Calculated properties

compound; symmetry; system; functional; remark; result
CdAsP; C2; -; PET-MAD-S 1.6 (machine-learned potential); doubtful: it relaxed to a cell whose proportions differ from the given one's by over 8%; bulk modulus B0 35 GPa
Ca2NCl; R-3m; -; GLLB-SC; -; calculated lowest direct band-gap energy E_dir 4.871 eV
Sc3Al; #221; cell parameters taken from Sc3Sn; hybrid DFT (HSE06); -; "C44 46.82 GPa; Poisson's ratio (Hill) 0.222; longitudinal acoustic velocity (polycrystalline average) 6.050 km/s; S-wave velocity of the polycrystalline material 3.616 km/s; Debye temperature derived from elastic moduli 418.3 K"
BaNbP2; #166; -; hybrid DFT (HSE06); -; bulk modulus B0 89 GPa
MnNiZn6; #139; at p = 12 GPa; DFT (PBEsol); -; "optical reflectance for 589 nm light 54.66 %; n(589 nm) 2.328; extinction coefficient at 589 nm 3.076; n(193 nm) 1.030; extinction coefficient at 193 nm 2.242"
B7NP6; #119; -; HSE12s; -; calculated bandgap 1.3 eV
ordered Zr0.5Ti0.5O2; #13; under biaxial strain of -1% in the (010) plane; DFT (PBEsol); -; electron band mass 1.81 m_0
SrZrF6; #148; -; DFT (PBEsol); doubtful; electron band mass 3.13 m_0
Ba2ScO4; #139; -; BLYP; -; calculated bandgap 0.0 eV
Hg2MgSTe2; #119; under biaxial strain of +0.5% in the (110) plane; GAM; -; "elastic strain energy 0.137 meV per atom; average in-plane stress (σxx + σyy)/2 (tensile > 0) 0.170 GPa"
Zr3C4; #71; -; DFT (r2SCAN); -; E_f -0.2 eV per atom
MgCuInTe3; #8; -; hybrid DFT (HSE06); -; cell volume per atom 32 Å³/atom
Mn3S2Te; #186; -; hybrid DFT (HSE06); -; cell volume per atom 26 Å³/atom
VC; #194; NiAs-type starting geometry; WC; doubtful: it includes the strain energy of another functional's geometry; energy relative to the Cmcm phase -191.8 meV per atom
SbBr3; #162; -; rVV10; -; bulk modulus B0 14 GPa
Sc2Sn3N4; #164; -; DFT (PBEsol); -; cell volume per atom 14 Å³/atom